When monoclinic Ti₂CoIn (110) in C2/m (film thickness 9.0 Å) is calculated with PBEsol, the surface energy is 1.82 J/m².

We ran HSE06 on Pd8SbP2 in C2/m and found that its density of states within about 0.4 eV of the Fermi energy is 0.287 states/eV per atom.

We ran r2SCAN on monoclinic Ba₂Zn₄SiGe₃O₁₄ in Pm (remark: doubtful) and found that its harmonic mean of the directional hole effective masses is 2.915 m_e.

We ran HSE06 on a neutral vacancy on the antimony sublattice (VSb) (site 5 of 5) in orthorhombic In₄Ga₄As₃Sb₅ in Pmm2 (supercell size: 32 atoms, reference: pure elements) (remark: doubtful: it includes the strain energy of another functional's geometry) and found that its defect formation enthalpy ΔH_f is 2.61 eV.

When a neutral native magnesium interstitial (Mgᵢ) in hexagonal BaMg₆Zn₄ in P6̄m2 (supercell size: 33 atoms, reference: pure elements) is calculated with LDA (remark: doubtful: it includes the strain energy of another functional's geometry), the defect formation enthalpy ΔH_f is 1.20 eV.

We ran SCAN on tantalum at the scandium position (TaSc) (13-fold site) in tetragonal Sc₅P₄O in I4 (Ta doping level: 20%) and found that its density of states within about 0.4 eV of the Fermi energy is 0.431 states/eV per atom.

Measurements on Co (Fm-3m) find a saturation moment per atom of 1.7 μB (fcc, bulk phase value). When Co in Fm-3m is calculated with PBEsol+SOC, the total magnetic moment per atom is 1.62 Bohr magnetons per atom.

We ran SevenNet-l3i5 (machine-learned potential) on fluorine at the oxygen position (FO) in tetragonal barium cuprate (BaCuO₂) in P4/mmm (1 of 16 replaced) and found that its energy of substitution is -1.99 eV.

We ran HSE06+D3 on monoclinic bismuth diselenide (BiSe₂) in C2/m and found that its average interlayer spacing is 4.828 Å.

When hexagonal HfPdGa in P6̄2c is calculated with r2SCAN, the density of states within about 0.4 eV of the Fermi energy is 0.369 states/eV per atom.

We ran vdW-DF3-opt2 on As substituting for S (site 4 of 4) in Pb2SnS2Se in Pm (1 in 8) and found that its energy of substitution is 1.52 eV.

We ran SCAN on cubic IrSbTe (001) in P2₁3 (film thickness 12.8 Å) and found that its ionisation energy is 4.97 eV.